crystal	space group	system	theory	remark	result
Ir2Rh3Ag	P3m1	-1.5% uniaxial strain along [0001]	GGA-PBEsol	-	density of electronic states g(E) within roughly 0.2 eV on either side of the Fermi level 1.201 states/eV per atom; strain energy 3.333 meV/atom; longitudinal stress in uniaxial tension (+) or compression (−) -5.115 GPa
ScNb4Fe5	P4/mmm	+2.4% strain along [100], no Poisson relaxation	vdW-DF2	-	density of electronic states g(E) within roughly 0.2 eV on either side of the Fermi level 0.873 states/eV per atom; electron spin polarization in an energy window around EF 61.16 %; maximum spin magnetic moment on a single atom 1.113 μB
TiTa5Al2	P-4m2	-	GGA-PBEsol	-	density of electronic states g(E) within roughly 0.2 eV on either side of the Fermi level 1.389 states/eV per atom
Cu7Au	P-6m2	-	PBEsol+D3(BJ)	-	density of electronic states g(E) within roughly 0.2 eV on either side of the Fermi level 0.343 states/eV per atom
IrGe2	C2/m	-	LDA	-	density of electronic states g(E) within roughly 0.2 eV on either side of the Fermi level 0.327 states/eV per atom
SnGe7C2	I-4m2	-0.75% uniaxial strain along [100]	r²SCAN	doubtful	density of electronic states g(E) within roughly 0.2 eV on either side of the Fermi level 0.146 states/eV per atom
AuAl8	I4/mmm	-	r2SCAN-L	-	density of electronic states g(E) within roughly 0.2 eV on either side of the Fermi level 0.328 states/eV per atom
dicobalt silicide (Co2Si)	P63/mmc	-	LDA	-	density of electronic states g(E) within roughly 0.2 eV on either side of the Fermi level 0.907 states/eV per atom
Sr2IrPtGa4	Amm2	-	GGA-PBEsol	-	density of electronic states g(E) within roughly 0.2 eV on either side of the Fermi level 0.449 states/eV per atom
Sr2Cu2Al	R-3m	(0001)-plane biaxial strain: +2.4%, cell clamped out of plane	HSE06	-	density of electronic states g(E) within roughly 0.2 eV on either side of the Fermi level 0.521 states/eV per atom
MnP-type NiSi	Pnma	+3.6% shear strain between [001] and [100]	GGA-PBEsol	-	density of electronic states g(E) within roughly 0.2 eV on either side of the Fermi level 0.263 states/eV per atom; strain energy 6.907 meV/atom; shear stress τ 5.168 GPa
Hf3SSeTe4	P3m1	biaxially strained by -0.8% in the (0001) plane	mTASK	-	density of electronic states g(E) within roughly 0.2 eV on either side of the Fermi level 0.097 states/eV per atom
Be2Hf	P6/mmm	-	LDA	-	density of electronic states g(E) within roughly 0.2 eV on either side of the Fermi level 0.547 states/eV per atom; average Fermi velocity 4.755 10⁵ m/s
Mn2Rh4NiPd	Cmmm	-	SCAN+rVV10	-	density of electronic states g(E) within roughly 0.2 eV on either side of the Fermi level 1.090 states/eV per atom; electron spin polarization in an energy window around EF 31.36 %; maximum spin magnetic moment on a single atom 3.578 μB
NiAg2CuIn2	P3m1	-	HSE12s	-	density of electronic states g(E) within roughly 0.2 eV on either side of the Fermi level 0.252 states/eV per atom
ScPS2	C2/c	-	r²SCAN	-	density of electronic states g(E) within roughly 0.2 eV on either side of the Fermi level 0.396 states/eV per atom